compound  symmetry  system  theory  remark  result
C<sub>3</sub>H<sub>5</sub>AuClN  P2<sub>1</sub>/m  under an applied pressure of 8 GPa  rVV10  doubtful: the cell isn't fully relaxed  calculated min. direct gap 2.815 eV
CdAuF<sub>5</sub>  P-1  -  DFT (PBEsol)  doubtful  unit cell dimension b 5.066 angstrom
C<sub>4</sub>H<sub>4</sub>O<sub>2</sub>  P-1  under an applied pressure of 2 GPa  r2SCAN+D3(BJ)  doubtful  directionally averaged hole effective mass (harmonic mean) 2.639 mₑ
Ga<sub>2</sub>Al<sub>4</sub>N<sub>3</sub>As<sub>3</sub>  P3m1  -  DFT (PBEsol)  -  ΔH<sub>f</sub> -0.40 eV per atom
Cd<sub>3</sub>Zn<sub>3</sub>SSe<sub>5</sub>  P3m1  -  DFT-LDA  -  calculated band gap 0.44 eV
YbPdAs  P-62m  under an applied pressure of 6 GPa  r2SCAN-L  -  mean atomic volume 18.1 Å3/atom
C<sub>4</sub>H<sub>4</sub>As<sub>8</sub>  P2<sub>1</sub>/c  -  DD-RSH-CAM  doubtful  calculated min. direct gap 0.938 eV
Pb<sub>5</sub>Sn<sub>2</sub>Te<sub>7</sub>  Immm  Immm ordering, 29% unlike pairs  DFT (r2SCAN)  -  density ρ 7.517 g/cm3; average nearest-neighbor distance 3.222 angstrom; a-axis lattice constant 4.587 angstrom; unit cell dimension b 6.490 angstrom; unit-cell edge length c 32.15 angstrom
PdCo<sub>3</sub>Au<sub>3</sub>In<sub>5</sub>  P3m1  -  DFT (PBEsol)  -  mean atomic volume 18.7 Å3/atom
KGaGeO<sub>4</sub>  I-4  -  DFT (PBEsol)  -  bulk modulus B<sub>0</sub> 46 GPa
Bi<sub>2</sub>AlS<sub>4</sub>I  C2/m  -  hybrid DFT (HSE06)  -  calculated band gap 2.30 eV
Ru<sub>6</sub>CuRhAl<sub>16</sub>  C2/m  -  DFT (r2SCAN)  -  a-axis lattice constant 9.907 angstrom; unit cell dimension b 8.408 angstrom; unit-cell edge length c 8.864 angstrom; density ρ 6.054 g/cm3; average nearest-neighbor distance 2.571 angstrom; β angle of the conventional unit cell 116.5 °